Within DFT (PBEsol), RuCo4Al4Si in Amm2, No. 38 is found to have a density of states within about 0.4 eV of the Fermi level of 0.409 states/eV per atom and an energy of mixing from RuCo4Al5 and RuCo4Si5 in the Cmmm structure of -37.15 meV/atom. A neutral missing In atom in La3Pd2CuIn3 in P31m, No. 157 (supercell of 27 atoms) was studied in AM05, where its density of states within about 0.4 eV of the Fermi level equals 0.618 states/eV per atom. MoCu2Al6 in P-3m1, No. 164 was studied in SCAN, where its density of states within about 0.4 eV of the Fermi level equals 0.382 states/eV per atom. Within DFT-LDA, Ti4N2AsSb in P-6m2, No. 187 is found to have a density of states within about 0.4 eV of the Fermi level of 0.521 states/eV per atom. Within r²SCAN-L, a Ru substitutional on Ti in gamma-TiAl in P4/mmm, No. 123 (doped with 6.25% ruthenium) is found to have a density of states within about 0.4 eV of the Fermi level of 0.842 states/eV per atom. Within OFR2, a neutral missing Pd atom in MgScPdNi in F-43m, No. 216 (supercell of 32 atoms) is found to have a density of states within about 0.4 eV of the Fermi level of 0.614 states/eV per atom. CaAg3Ga2 in P6/mmm, No. 191 was studied in N12, where its density of states within about 0.4 eV of the Fermi level equals 0.398 states/eV per atom. Within r2SCAN meta-GGA, a Si substitutional on Nb in NbS in P3m1, No. 156 (site fraction 1/18) is found to have a density of states within about 0.4 eV of the Fermi level of 0.576 states/eV per atom. An O substitutional on N (3-fold site) in hexagonal W2N3 (site fraction 1/24) was studied in r²SCAN+rVV10, where its density of states within about 0.4 eV of the Fermi level equals 0.328 states/eV per atom. Within r²SCAN+SOC, an Au substitutional on Ag in SrScAg2 in P4/mmm, No. 123 (site fraction 1/16) is found to have a density of states within about 0.4 eV of the Fermi level of 0.754 states/eV per atom. Nb2CrFe3 in R-3m, No. 166 was studied in HSE12s (remark: doubtful: it relaxed to a cell whose proportions differ from the given one's by over 8%), where its density of states within about 0.4 eV of the Fermi level equals 0.703 states/eV per atom. A Pd substitutional on Co in LaCoIn5 in P4/mmm, No. 123 (site fraction 1/4) was studied in optB86b-vdW, where its density of states within about 0.4 eV of the Fermi level equals 0.493 states/eV per atom.